RPBE//rev-vdW-DF2 gives the reaction Ru(C2H5)(Cp)* → Ru(C2H5)* + (Cp)* on Ru(10-11) (remark: this method puts whole depositions too far uphill) a reaction energy (each species adsorbed separately) of -0.95 eV.
RPBE//rev-vdW-DF2 predicts that the reaction IrO(MeCp)* → Ir(MeCp)* + O* on Ir(111) (remark: this method puts whole depositions too far uphill) has a reaction energy (each species adsorbed separately) of -0.77 eV.
RPBE//rev-vdW-DF2 predicts that the reaction MoH2(EtCp)* → MoH2* + (EtCp)* on Mo(110) (remark: this method puts whole depositions too far uphill) has a reaction energy (each species adsorbed separately) of 0.51 eV.
optB88-vdW//rev-vdW-DF2 predicts that the splitting of surface-bound C6H6 into surface-bound cyclo[CCHCHCHCHCH] and one H adatom on the (111) face of rhodium (remark: not checked against measurements) has a reaction energy (each species adsorbed separately) of 0.72 eV.
r2SCAN on r2SCAN+rVV10 geometries predicts that the reaction Si-O + H2O → Si-OH + H-O of one molecule with one Si-O bond in glassy SiO2 (averaged over 3 representative bonds) (remark: the same calculation in r2SCAN+rVV10 missed its lab check on reaction energies; a learned potential made the glass) has a reaction energy (from the free gas and the empty glass, negative if favourable) of 0.68 eV.
optB88-vdW//rev-vdW-DF2 predicts that SiHCH3* → CH3* + SiH* on Si-terminated tetragonal WSi2(112) (remark: not checked against measurements) has a reaction energy (each species adsorbed separately) of -0.23 eV.
rev-vdW-DF2//r2SCAN+rVV10 predicts that the reaction O-H* + Mo(PhEt)2 → O-Mo(PhEt)(PhEt·H)* (Mo(PhEt)2 = bis(ethylbenzene)molybdenum) at a full inhibitor layer of bis(dimethylamino)dimethylsilane (bound by SiMe2(NMe2)2 + H* → SiC4H12N* + C2H7N; 1.8 per nm²) on amorphous Al2O3 film surface with an areal OH density of 7.2/nm² (1.11 nm² surface unit cell) (remark: not checked against measurements; a spectator ligand has slipped on or left its metal; one patch of a glass that a learned potential made; the slab has a lower form) has a reaction energy (from the separated reactants to the adsorbed products) of 1.19 eV.
RPBE//rev-vdW-DF2 gives the elementary step SiHCH3* + * → CH3* + SiH* on Co(0001) (remark: not checked against measurements) a reaction energy (each species adsorbed separately) of 0.77 eV.
rev-vdW-DF2//r2SCAN+rVV10 predicts that the reaction SiMe3Cl → SiC3H9* + Cl* (SiMe3Cl = chlorotrimethylsilane) on bare W(110) (1.13 nm² cell) (remark: not checked against measurements) has a reaction energy (from the separated reactants to the adsorbed products, with the surface annealed) of -2.15 eV.
RPBE//r2SCAN+rVV10 gives the etch step *Hf + *OH + HBr(g) → *Hf-Br + H2O(g) (HBr turning OH into H2O) on hydroxylated monoclinic HfO2(-111), with 2.3 terminal OH, 2.3 bridging OH and 2.3 H2O per nm² (1.31 nm² cell) (remark: not checked against measurements) a reaction energy (from the separated reactants to the separated products) of -0.53 eV, a reaction energy (from the separated reactants to the adsorbed products, before desorption) of -0.89 eV and a desorption energy of the gaseous product of 0.36 eV.
optB88-vdW//r2SCAN+rVV10 gives the reaction O-H* + Ru(tmm)(CO)3 → O-Ru(CO)3(tmm·H)* (Ru(tmm)(CO)3 = tricarbonyl(trimethylenemethane)ruthenium) on amorphous Si2N2O with 1.7 NH2, 3.4 OH and 3.4 NH per nm² (1.18 nm² cell) (remark: not checked against measurements; its edge-sharing tetrahedra may be unusually reactive; one patch of a glass that a learned potential made; the slab has a lower form) a reaction energy (from the separated reactants to the adsorbed products) of -0.71 eV.
RPBE//rev-vdW-DF2 gives the reaction AlH2* + CuCl* → AlH2Cl* + Cu* on Al-terminated θ-CuAl2(001) (remark: this method puts whole depositions too far uphill; the surface itself rearranges) a reaction energy (each species adsorbed separately) of 0.03 eV.
r2SCAN+rVV10//rev-vdW-DF2 predicts that Al(C2H5)F2* → Al(C2H5)F* + F* on Al/Ir-terminated IrAl(110) (remark: this method puts whole depositions too far uphill) has a reaction energy (each species adsorbed separately) of 0.78 eV.